DFT results

r2SCAN run on RhSi on Si(001), with segregated Hf finished: γ_int = 0.97 J/m2
r²SCAN+rVV10 with HSE06 band edges run on rhombohedral IrF3 (10-14)/zinc-blende AlSb (110) interface finished: VBO (film − the substrate) = -1.17 eV, CBO (film − the substrate) = 0.50 eV
r²SCAN+rVV10 run on Pt3Sn (111)/polar orthorhombic hafnia-structured HfO2 (110) stack (remark: this method failed a lab check: a work of adhesion's change between two substrates) finished: interfacial work of separation = 1.56 J/m2, min(W_sep, 2γ_metal) = 1.56 J/m2, equilibrium contact angle = 95 degrees
r²SCAN with HSE06 band edges run on film of largely disordered Ni3Tl on amorphous HfO2, with 2 O/nm² at the interface (remark: a learned potential made the glass; doubtful) finished: p-SBH = 3.328 eV
r²SCAN+rVV10 run on 1L PtSe2/TaS2 finished: work per unit area to rigidly separate the interface = 0.301 J/m2, sheet-to-surface distance = 3.253 angstrom, WF of the contact = 6.136 eV, shift of the vacuum level caused by the 2D overlayer = -0.415 eV
r²SCAN+rVV10 run on fcc Rh (100)/antiperovskite Ti3InN (100) interface finished: interfacial work of separation = 5.27 J/m2, shortest interatomic distance across the interface = 2.10 angstrom, V_CPD = 1.54 eV
r²SCAN+rVV10 with HSE06 band edges run on rhombohedral SmSI (0001)/trigonal ZrSe2 (0001) interface (remark: 4f levels left out) finished: VBO (film − the substrate) = -0.58 eV, CBO (film − the substrate) = 1.75 eV
r2SCAN run on AuPt on amorphous SiO2 (remark: a learned potential made the glass) finished: effective gate work function φm,eff = 5.035 eV, work function of the separated electrode = 5.275 eV, unrelaxed Wad = 0.229 J/m2